crystal, space group, theory, volume [A^3/atom]
ordered In0.2Ga0.8As, "R3m, no. 160", PBEsol, 23.7
Re7Os, "P-6m2, no. 187", PET-OMAD-S (machine-learned potential), 14.5
Pb2Hg2S3Se, R-3m, PBEsol, 23.4
Zr2CSb, P63/mmc, HSE06, 17.7